Computed values

1. GeSiC [Cm], V_Si[0] (next to 2 C), relative to the pure elements, supercell of 36 atoms: DFT-LDA (remark: doubtful: it includes the strain energy of another functional's geometry) defect formation enthalpy ΔH_f 2.61 eV
2. D019 Fe3Sn [P63/mmc], Cd_Fe, sublattice concentration 1/18: SCAN+rVV10 (remark: doubtful: it includes the strain energy of another functional's geometry) energy of substitution 1.19 eV
3. Ga2AlNP2 [I-4m2], (100) surface, 5.5 Å film: SOGGA (remark: doubtful: it includes the strain energy of another functional's geometry) surface energy σ 1.04 J/m^2
4. ordered ZrTe0.5Se1.5 [Pmn21]: r2SCAN+D3(BJ) ρ 5.472 g/cc, mean nearest-neighbour distance 2.721 Å, cell length a 3.850 Å, b-axis length 6.639 Å, unit-cell parameter c 12.99 Å, mean separation ⟨d⟩ between tellurium and its 3 closest neighbors 2.903 Å